DFT results

* Fr2MnI6 [Fm-3m]: r2SCAN+U+rVV10 nearest-neighbour Mn–I distance 2.78 Å, nearest-neighbour Fr–I distance 4.03 Å
* CrTiWO6 [No. 102]: r2SCAN+U electron DOS mass mde 1.9 m_0, effective density of states for electrons at T = 300 K 6.7e+19 cm⁻³, CB1–CB2 separation within the CBM spin channel 0.43 eV, E_CBM(opposite spin) − E_CBM 0.48 eV, valence-band hole effective mass 3.3 m_0, DOS effective mass m*_DOS (holes) 11 m_0
* MnNi5 [No. 189]: r²SCAN log-log slope of magnetic moment versus volume 0.68, K 191 GPa
* Ca2Ni4Ge3Sb [No. 115]: r²SCAN ħω_p 4.51 eV, rms electron group velocity at EF 5.14 ×10⁵ m/s, ρ0λ product 12.9 ×10⁻¹⁶ Ω m², lowest Drude plasma frequency 2.45 eV, maximum plasma energy ħω_p 5.25 eV, product of resistivity and electron mean free path along the most favourable axis 9.47 ×10⁻¹⁶ Ω m²
* K2CrTe3O12 [No. 12]: HSE calculated VBM–CBM gap 2.3 eV
* Fe(SeO4)F [C2/c]: r2SCAN+U magnetic moment 0.0 Bohr magnetons per atom
* Y3Zn3Ga2 [No. 63]: r²SCAN interband imaginary permittivity ε″ at 0.5 eV 52, interband imaginary permittivity ε″ at 0.75 eV 49, interband imaginary permittivity ε″ at 1 eV 36, interband imaginary permittivity ε″ at 1.25 eV 31, interband imaginary permittivity ε″ at 1.5 eV 26, interband imaginary permittivity ε″ at 2 eV 16
* AuTa2F12 [No. 2]: r2SCAN+rVV10 elastic constant C44 11.4 GPa, elastic constant C55 16.0 GPa, elastic constant C66 3.1 GPa, elastic constant C14 -1.5 GPa, elastic constant C15 -2.7 GPa, elastic constant C16 -1.0 GPa
* Li3MnAmN3 [No. 148]: r²SCAN ΔE_hull 35 meV per atom, energy of cohesion 3.85 eV/atom, mass per unit volume 6.73 g/cm3, SOC-corrected formation energy -0.786 eV/atom
* Sr3Rh7Si2 [No. 166]: r²SCAN average partial charge on strontium by Bader partitioning 1.32 e, average partial charge on rhodium by Bader partitioning -0.84 e, average partial charge on silicon by Bader partitioning 0.95 e
* Li5AtCl4 [No. 156]: r²SCAN electron DOS mass mde 0.73 m_0, effective density of states for electrons at T = 300 K 1.6e+19 cm⁻³, energy distance from the lowest conduction band to the next 0.40 eV, valence-band hole effective mass 0.98 m_0, DOS effective mass m*_DOS (holes) 1.4 m_0, valence band effective density of states Nv at 300 K 4.3e+19 cm⁻³
* SrAgAu2In [I-4m2]: r²SCAN 450 nm reflectance 64 %, 550 nm reflectance 67 %, 633 nm reflectance 75 %, 650 nm reflectance 74 %